Simulation summary

With HISS, we obtain for Cl on O's site in amorphous In-Zn oxide (In:Zn = 2:1) (at an O site originally bonded to Zn at 1.96 Å, Zn at 2.04 Å, In at 2.13 Å, In at 2.20 Å, Fermi level at the conduction band minimum, against ½Cl2 and ½O2) (remark: a learned potential made the glass; not checked against measurements; one site in one model) a defect formation energy E^f[X^q] for q = +1 of 1.92 eV. Calculations on Ti(C2H4)Br3 adsorbed on the Al-terminated (110) surface of γ-TiAl with optB88-vdW//rev-vdW-DF2 (remark: the same calculation in rev-vdW-DF2 missed its lab check) yield an E_f (vs. Ti(s), HBr(g), CH4(g), H2(g)) of -4.25 eV. Calculations on O interstitial in amorphous Ga-Zn-O (Ga:Zn = 5:1) (at a site where it rests at charge 0 as a peroxide ion, with O bonded to Ga at 1.90 Å, and O bonded to Ga at 1.92 Å, Ga at 2.01 Å, Fermi level at the conduction band minimum, against ½O2) with HISS (remark: a learned potential made the glass; not checked against measurements, and a related check on crystals missed; a single hole may be bound too weakly; one site in one model) yield a defect formation energy E^f[X^q] for q = -1 of -0.23 eV. Calculations on an interstitially incorporated O2 molecule in underdense amorphous InGaZnO4 (density 4.75 g cm⁻³) (at a site beside a void where it rests at charge 0 as a triplet O2 molecule, with O bonded to no metal, and O bonded to no metal, Fermi level at the conduction band minimum, against O2 gas) with DFT-HSE06 (remark: a learned potential made the glass; not checked against measurements, and a related check on crystals missed; without dispersion; one site in one model) yield a defect formation energy E^f[X^q] for q = 0 of 0.01 eV, a defect formation energy E^f[X^q] for q = -1 of -0.42 eV and a defect formation energy E^f[X^q] for q = -2 of -0.56 eV. With r2SCAN+rVV10//rev-vdW-DF2, we obtain for Ir(CH3C(O)CC(CH3)O)(acac)2 adsorbed on Ir(111) (acac: acetylacetonate) (remark: the same calculation in rev-vdW-DF2 missed its lab check) an E_f (vs. Ir(s), CH4(g), H2O(g), H2(g)) of 15.75 eV. With rev-vdW-DF2, we obtain for the adsorbed Ta(NH)Br3 species on the N-terminated (10-11) facet of ε-phase TaN (remark: this method missed its lab check; some starts fell apart, so it may be short-lived) an E_f (vs. Ta(s), HBr(g), NH3(g), H2(g)) of -7.36 eV. Calculations on a substitutional nitrogen impurity (N_O) in amorphous In-Ga-Zn-O of composition In:Ga:Zn = 2:1:1 (at an O site originally bonded to Zn at 1.98 Å, In at 2.07 Å, In at 2.15 Å, In at 2.28 Å, Fermi level at the conduction band minimum, against ½N2 and ½O2) with HISS (remark: a learned potential made the glass; not checked against measurements, and a related check on crystals missed; one site in one model) yield a defect formation energy E^f[X^q] for q = +1 of 5.91 eV and a defect formation energy E^f[X^q] for q = -1 of 3.91 eV. With r2SCAN+rVV10//rev-vdW-DF2, we obtain for cyclo[C(CH3)(O)CHCHCHCH]* on Ru(0001) (remark: the same calculation in rev-vdW-DF2 missed its lab check) a formation energy relative to CH4(g), H2O(g) and H2(g) of 5.36 eV. Calculations on O_i in a-In-Ga-Zn-O (In:Ga:Zn = 4:2:3) (at a site where it rests at charge 0 as a peroxide ion, with O bonded to In at 2.12 Å, In at 2.20 Å, In at 2.55 Å, and O bonded to Zn at 1.94 Å, In at 2.18 Å, Ga at 2.23 Å, Fermi level at the conduction band minimum, against ½O2) with HSE06 (relaxed in HSE06) (remark: a learned potential made the glass; not checked against measurements, and a related check on crystals missed; one site in one model) yield a defect formation energy E^f[X^q] for q = 0 of 0.85 eV. With RPBE//rev-vdW-DF2, we obtain for surface-bound CCCC on PtSi (011) in the b < a < c axis setting, Si-terminated (remark: the same calculation in rev-vdW-DF2 missed its lab check) a formation energy ΔEf with respect to gaseous CH4 and H2 of 8.71 eV. Calculations on Ni(tmeda) adsorbed on Ni-terminated δ-Ni2Si(100) (axes b < a < c) (tmeda: tetramethylethylenediamine) with r2SCAN+rVV10//rev-vdW-DF2 (remark: the same calculation in rev-vdW-DF2 missed its lab check) yield an E_f (vs. Ni(s), CH4(g), NH3(g), H2(g)) of 3.77 eV. With HISS, we obtain for missing O atom near the interface of amorphous HfO2 with amorphous InGaZn4O7 (3.1 Å into the amorphous HfO2 from interface 2, at a site bonded to 3 Hf + 1 Zn, Fermi level at the VBM of amorphous InGaZn4O7, against O2 molecules) (remark: one site in one model; not checked against measurements) an E^f (q = +1) of 1.83 eV and an E^f (q = 0) of 6.07 eV. With optB88-vdW//rev-vdW-DF2, we obtain for SiH2N(CH3)2 adsorbed on W(110) (remark: the same calculation in rev-vdW-DF2 missed its lab check) a formation energy relative to CH4(g), NH3(g), SiH4(g) and H2(g) of -1.09 eV. Calculations on the N_O defect in a-In-Zn-O (In/Zn = 1/3) (at an O site originally bonded to Zn at 1.95 Å, Zn at 1.99 Å, Zn at 2.04 Å, In at 2.08 Å, Fermi level at the conduction band minimum, against ½N2 and ½O2) with DFT-r2SCAN (remark: a learned potential made the glass; not checked against measurements, and a related check on crystals missed; one site in one model; may include the glass's own relaxation) yield a defect formation energy E^f[X^q] for q = +1 of 4.99 eV and a defect formation energy E^f[X^q] for q = -1 of 4.26 eV. Calculations on Si(CH3)2(CHCH2) adspecies on the Al termination of CuAl2(001) (theta phase) with RPBE//rev-vdW-DF2 (remark: the same calculation in rev-vdW-DF2 missed its lab check) yield a formation energy relative to CH4(g), SiH4(g) and H2(g) of 2.92 eV. With DFT-HSE06, we obtain for O_i in a-In-Ga-Zn-O (In:Ga:Zn = 4:1:1) (at a site where it rests at charge 0 as a peroxide ion, with O bonded to In at 2.32 Å, In at 2.35 Å, Zn at 2.49 Å, and O bonded to In at 2.24 Å, In at 2.27 Å, In at 2.62 Å, Fermi level at the conduction band minimum, against ½O2) (remark: a learned potential made the glass; not checked against measurements, and a related check on crystals missed; a single hole may be bound too weakly; one site in one model; includes a lasting rearrangement of the glass) a defect formation energy E^f[X^q] for q = -1 of 0.39 eV. Calculations on interstitial O2 in amorphous In-Zn-O (In:Zn = 1:2) (at a site beside a void where it rests at charge -1 as a superoxide ion, with O bonded to Zn at 2.08 Å, Zn at 2.15 Å, Zn at 2.49 Å, and O bonded to In at 2.22 Å, In at 2.47 Å, Fermi level at the conduction band minimum, against O2 gas) with HSE06 (relaxed in HSE06) (remark: a learned potential made the glass; not checked against measurements, and a related check on crystals missed; without dispersion; one site in one model; includes a lasting rearrangement of the glass) yield a defect formation energy E^f[X^q] for q = -1 of 0.79 eV. Calculations on NH2 on the (321) surface of molybdenum precovered with 9.0 carbon atoms per nm² (1.11 nm² cell) with rev-vdW-DF2 (remark: this method missed its lab check on clean surfaces; the surface itself rearranges; the layer rearranges into a higher form than its reference, and a lower one may exist; the search may have missed a lower arrangement of the layer; may include a further rebuilding of the surface) yield a formation energy ΔEf with respect to gaseous NH3 and H2 of -1.37 eV and a coverage-induced change in adsorption energy from the clean surface (positive if weaker) of 0.35 eV. Calculations on interstitial H near the interface of SiO2 on Si(111) (1.2 Å into the amorphous SiO2 from interface 2, bonded to 1 O at charge +1, bonded to 1 Si at charge -1, Fermi level at the VBM of Si, against H2 molecules) with HISS (remark: one site in one model; not checked against measurements) yield an E^f (q = +1) of 0.50 eV and an E^f (q = -1) of 2.40 eV. Calculations on interstitial H near the interfaces of ZrO2 over SiO2 on Si(001) (1.0 Å into the Si from interface 1, the upper (001) face of Si against SiO2, bonded to 2 Si at charge +1, bonded to 1 Zr at charge -1, Fermi level at the VBM of Si, against H2 molecules) with DFT-r2SCAN (remark: one site in one model; its depth differs with its charge; not checked against measurements) yield an E^f (q = -1) of 0.48 eV. Calculations on CHOH on Si/Ti-terminated Ti5Si3(0001) with rev-vdW-DF2 (remark: this method missed its lab check; the program warned about an electronic state) yield a formation energy relative to CH4(g), H2O(g) and H2(g) of 0.32 eV. With rev-vdW-DF2, we obtain for SiH2Cl* on Si-terminated tetragonal MoSi2(112) precovered with 16.9 Si*/nm² (1.24 nm² cell) (remark: this method missed its lab check on clean surfaces; the surface itself rearranges; the layer rearranges into a lower form than its reference; the layer has a lower arrangement that the search missed) a formation energy relative to SiH4(g), HCl(g) and H2(g) of -1.72 eV. With DFT-r2SCAN, we obtain for a substitutional nitrogen impurity (N_O) in amorphous In-Ga-Zn-O of composition In:Ga:Zn = 2:1:3 (at an O site originally bonded to In at 2.05 Å, Zn at 2.16 Å, In at 2.28 Å, In at 2.29 Å, Fermi level at the conduction band minimum, against ½N2 and ½O2) (remark: a learned potential made the glass; not checked against measurements, and a related check on crystals missed; one site in one model) a defect formation energy E^f[X^q] for q = +1 of 5.04 eV and a defect formation energy E^f[X^q] for q = -1 of 4.43 eV. With RPBE//rev-vdW-DF2, we obtain for BF_ads on rhodium (111) (remark: the same calculation in rev-vdW-DF2 missed its lab check) a formation energy relative to BH3(g), HF(g) and H2(g) of -2.72 eV.